First-principles data

Calculations on RuTaSi (Pnma) (using the TaCoSi cell parameters) with GAM yield a density of states within about 0.4 eV of the Fermi level of 0.600 states/eV per atom.

Calculations on FeBi2 (I4/mcm) (spins up-up-down-down) with r2SCAN yield a density of states within about 0.4 eV of the Fermi level of 0.665 states/eV per atom and a largest spin moment on one atom of 2.956 μB.

Calculations on TiMnSb₂ (P3̄m1) (parallel spins) with MS-B86bl yield a density of states within about 0.4 eV of the Fermi level of 0.524 states/eV per atom, a spin polarisation near the Fermi level of 8.02 % and a largest spin moment on one atom of 3.686 μB.

Calculations on Ga₄Co₆MoMn (I4/mmm) with r2SCAN yield a density of states within about 0.4 eV of the Fermi level of 0.518 states/eV per atom, a spin polarisation near the Fermi level of 27.90 % and a largest spin moment on one atom of 3.377 μB.

With PBEsol, we obtain for MoNbSi (Pnma) a density of states within about 0.4 eV of the Fermi level of 0.681 states/eV per atom.

Calculations on WTiSn2S8 (C2/m) with r2SCAN yield a density of states within about 0.4 eV of the Fermi level of 0.390 states/eV per atom.

With SCAN, we obtain for HfTi2PdNi3P4 (Pm) (+2% biaxial strain in the (001) plane) a density of states within about 0.4 eV of the Fermi level of 0.352 states/eV per atom.

Calculations on CoCu6Al7 (P2/m) (-0.75% biaxial strain in the (001) plane) with HSE06 (remark: doubtful: the k-mesh, or the interpolation on it, may be too coarse) yield a density of states within about 0.4 eV of the Fermi level of 0.180 states/eV per atom.

Calculations on tetragonal W₅Si₃ with r2SCAN+SOC yield a density of states within about 0.4 eV of the Fermi level of 0.535 states/eV per atom.

Calculations on ZrTa5B6 (C2/m) (+1% biaxial strain in the (001) plane) with PBEsol yield a density of states within about 0.4 eV of the Fermi level of 0.212 states/eV per atom, an energy relative to the unstrained cell of 3.498 meV/atom and a mean in-plane stress, positive in tension of 4.747 GPa.

With r2SCAN, we obtain for Pt₉MnHf₂ (P4/mmm) (ISPIN = 1) a density of states within about 0.4 eV of the Fermi level of 0.898 states/eV per atom.

Calculations on NbTa₂Te₄ (Pm) with PBEsol yield a density of states within about 0.4 eV of the Fermi level of 0.401 states/eV per atom.

With LDA, we obtain for BiRuO₃ (Pm3̄m) (using the CrBiO₃ cell parameters) a density of states within about 0.4 eV of the Fermi level of 0.772 states/eV per atom.

Calculations on Ga₂Sr₃S₆ (I4/mmm) with TM yield a density of states within about 0.4 eV of the Fermi level of 0.151 states/eV per atom.

Calculations on Cr2TiVN4 (Cm) with r2SCAN (remark: doubtful) yield a density of states within about 0.4 eV of the Fermi level of 0.246 states/eV per atom and a largest spin moment on one atom of 2.454 μB.

Calculations on MoP₂ (Pa3̄) with PBEsol+SOC yield a density of states within about 0.4 eV of the Fermi level of 0.888 states/eV per atom, a largest spin moment on one atom of 1.774 μB and a largest orbital moment on one atom, in size of 0.044 μB.

With PBEsol, we obtain for Pt6Cu8SnPb (P-1) (-1.5% biaxial strain in the (001) plane, other dimensions held) a density of states within about 0.4 eV of the Fermi level of 0.341 states/eV per atom, an energy relative to the unstrained cell of 8.325 meV/atom and a mean in-plane stress, positive in tension of -6.597 GPa.

Calculations on BaO6 (C2/c) with SOGGA yield a density of states within about 0.4 eV of the Fermi level of 0.709 states/eV per atom.

With r2SCAN, we obtain for Cu₁₁Co (C2/m) (+4.5% biaxial strain in (010), no Poisson relaxation) a density of states within about 0.4 eV of the Fermi level of 0.344 states/eV per atom, a spin polarisation near the Fermi level of -13.11 %, a largest spin moment on one atom of 1.964 μB, an energy relative to the unstrained cell of 47.73 meV/atom and a mean in-plane stress, positive in tension of 13.01 GPa.

With r2SCAN, we obtain for PbInZn₄Si₂As₈ (Amm2) a density of states within about 0.4 eV of the Fermi level of 0.298 states/eV per atom.

Calculations on CuSc₆TeSe (P6̄2c) with r2SCAN yield a density of states within about 0.4 eV of the Fermi level of 1.000 states/eV per atom and an energy relative to the P-6 order of 5.184 meV/atom.

Calculations on Mg4ZrNbFe2Rh8 (I4/mmm) with PBEsol (remark: doubtful: the average over energy may be far from the value at the Fermi level itself, and can even change the other way) yield a density of states within about 0.4 eV of the Fermi level of 0.483 states/eV per atom and a spin polarisation near the Fermi level of -40.90 %.

Calculations on MgAg2TeSe4 (Cmmm) with SCAN+rVV10 yield a density of states within about 0.4 eV of the Fermi level of 0.504 states/eV per atom.

With v2-sregTM, we obtain for Nb₂TaTi₃GeSi₂ (Cm) a density of states within about 0.4 eV of the Fermi level of 0.764 states/eV per atom.

Calculations on IrTaGe (P4̄2m) with BLYP yield a density of states within about 0.4 eV of the Fermi level of 0.260 states/eV per atom.

With PBEsol, we obtain for AlNi₆Ti₅ (Immm) (using the Ti₅Ru₆Al cell parameters) a density of states within about 0.4 eV of the Fermi level of 1.065 states/eV per atom, a shear modulus (Hill average) of 37.46 GPa, a Young's modulus (Hill average) of 101.2 GPa, a Poisson's ratio (Hill average) of 0.351, a longitudinal speed of sound in a polycrystal of 5.166 km/s and a transverse speed of sound in a polycrystal of 2.473 km/s.

Calculations on Mn3PtNi2 (Pmma) with HSEsol yield a density of states within about 0.4 eV of the Fermi level of 0.263 states/eV per atom, a spin polarisation near the Fermi level of -9.19 % and a largest spin moment on one atom of 4.015 μB.

Calculations on B₇N₃As₂Sb₂ (R3m) with TASK yield a density of states within about 0.4 eV of the Fermi level of 0.079 states/eV per atom.

With PBEsol, we obtain for Fe3Co3PdNi5 (Pmm2) (at 8 GPa) a density of states within about 0.4 eV of the Fermi level of 0.839 states/eV per atom, a spin polarisation near the Fermi level of -44.66 % and a largest spin moment on one atom of 2.760 μB.

With HSE06, we obtain for Ru2Co3PtAl6 (P4/mmm) a density of states within about 0.4 eV of the Fermi level of 0.312 states/eV per atom, a spin polarisation near the Fermi level of -11.66 % and a largest spin moment on one atom of 1.373 μB.

With revTPSS, we obtain for Pb₃CdS₂SeTe (I4mm) (using the MgPb₃S₂SeTe cell parameters) a density of states within about 0.4 eV of the Fermi level of 0.110 states/eV per atom.

Calculations on Al₄AgCo₂ (R3̄m) (ferromagnetic order) with WC yield a density of states within about 0.4 eV of the Fermi level of 0.586 states/eV per atom, a spin polarisation near the Fermi level of -19.86 % and a largest spin moment on one atom of 0.583 μB.